formula; symmetry; system; theory; remark; ΔHf [eV/atom]
NbWTi2O8; Cm; -; rSCAN; doubtful: it includes the strain energy of another functional's geometry; -2.79
Li2In5Ag; #139; -; r2SCAN; -; -0.19
YInN2; #123; -; PET-OMat-S (machine-learned potential); -; -0.74
Th5Bi3; #193; -; r2SCAN; -; -0.52
WMoN2; Pmn21; -; PBEsol; -; -0.53
LaAgO2; #166; -; PBE; -; -2.20
hexagonal GaTe; -; nanosheet, 1 layer; r2SCAN+D3(BJ); doubtful: it includes the strain energy of another functional's geometry; -0.37
Hf2ZrTiS8; #12; -; PBE+D3(BJ); -; -1.60
Cd2Sn2AsP3; #5; -; PBEsol; -; -0.08
Ga4PAs2Sb; #25; -; LDA; -; -0.26
Na2CdSi; F-43m; -; PBE; -; 0.03
TiNbGe2Si2; #5; -; PBE; -; -0.44
BiSeBr; #62; -; PET-OMAD-S (machine-learned potential); -; -0.61
Na3Cl2I; #164; -; PBE; -; -1.67
ordered EuSe0.75S0.25; #221; -; MACE-MPA-0 (machine-learned potential); -; -2.07
CoAgCuPd; #156; -; PBE; doubtful: it includes the strain energy of another functional's geometry; 0.31